Computed values

## amorphous InGaZnO4 of low density (4.75 g/cm³), In atom (neighbours O at 2.02, 2.12 and 2.14 Å; H at 1.75 Å; nearest metal Zn at 2.97 Å; 1.75 Å from the defect) at an O vacancy holding one H (charge +1; as H on metal; the missing O was bonded to 2 In and 1 Zn; nearest metals In at 2.1 Å, Zn at 2.5 Å, In at 2.6 Å, Zn at 2.9 Å and Zn at 3.7 Å)
r²SCAN ΔSCF results
remark: not checked against measurements; a learned potential made the glass; without the cell's charged background, about 0.2 eV higher per unit of positive charge
core-level In 3d binding-energy shift (relative to its element's mean in the defect-free film): 0.51 eV